{"compound": "TiSnSSe3", "space_group": "Cm", "method": "DFT-LDA", "remark": "doubtful: it includes the strain energy of another functional's geometry", "heat of formation [eV per atom]": -0.8}
{"compound": "CuAlSTe", "space_group": "Ama2", "method": "GGA-PBEsol", "remark": "doubtful: it relaxed to a cell whose proportions differ from the given one's by over 8%", "heat of formation [eV per atom]": -0.5}
{"compound": "La2Ta2C3", "space_group": "C2/m", "method": "optPBE-vdW", "heat of formation [eV per atom]": -0.4}
{"compound": "Sc2GeO2", "space_group": "I4/mmm", "method": "GGA-PBEsol", "heat of formation [eV per atom]": -2.4}
{"compound": "V6PdPt", "space_group": "Pm-3", "method": "r2SCAN meta-GGA", "heat of formation [eV per atom]": -0.3}
{"compound": "Y4Ir7Si6", "space_group": "Im-3m", "method": "r2SCAN meta-GGA", "heat of formation [eV per atom]": -1.1}
{"compound": "BaSr3Ce2O6", "space_group": "C2", "method": "r2SCAN meta-GGA", "remark": "doubtful: it includes the strain energy of another functional's geometry", "heat of formation [eV per atom]": -3.0}
{"compound": "Sc4AsTe4", "space_group": "I4/m", "method": "MACE-MPA-0 (machine-learned potential)", "heat of formation [eV per atom]": -1.2}
{"compound": "CaPd2Sn2", "space_group": "I4/mmm", "method": "DFT-LDA", "remark": "doubtful: it includes the strain energy of another functional's geometry", "heat of formation [eV per atom]": -0.7}
{"compound": "SrCaZr3O8", "space_group": "Cm", "method": "r2SCAN+rVV10", "heat of formation [eV per atom]": -3.6}
{"compound": "β-Cr2N", "space_group": "P-31m", "method": "GGA-PBEsol", "heat of formation [eV per atom]": -0.5, "experiment": "formation enthalpy -126 kJ/mol, or -0.435 eV/atom (298 K)"}
{"compound": "RbHgCO3F", "space_group": "P-6m2", "method": "DFT-LDA", "remark": "doubtful: it includes the strain energy of another functional's geometry", "heat of formation [eV per atom]": -1.6}
{"compound": "Cs2LiRhF6", "space_group": "Fm-3m", "method": "SG4", "heat of formation [eV per atom]": -2.3}
{"compound": "HgPbF6", "space_group": "R-3", "method": "SevenNet-0 (machine-learned potential)", "remark": "doubtful: it relaxed to a cell whose proportions differ from the given one's by over 8%", "heat of formation [eV per atom]": -1.7}
{"compound": "ZrI2", "space_group": "R3m", "method": "RPA@r2SCAN", "heat of formation [eV per atom]": -1.2, "experiment": "ZrI2 (phase not stated): formation enthalpy -62 kcal/mol (298 K)"}
{"compound": "GaAlSTeSe", "space_group": "P1", "system": "P1 order with 36% unlike pairs", "method": "HSE06 hybrid DFT", "heat of formation [eV per atom]": -0.8}